Calculated properties

Formula & Space group & Case & Method & Isotropic part of the nitrogen-14 hyperfine tensor [MHz] & Nitrogen-14 anisotropic hyperfine parameter (A∥ − a)/2 [MHz] & CQ(¹⁴N) [MHz] & Site spin magnetisation (Voronoi-cell integration) [electrons] \\
\hline
wurtzite AlN & P63mc & Mg on Al's site, charge 0, spin 1/2, about C3v symmetry, nucleus: N with 3 Al at 1.91 Å and 1 Mg at 2.25 Å, with the most spin & PBEsol on HSE06 geometries & 8.78 & 18.8 & 2.94 & 0.403 \\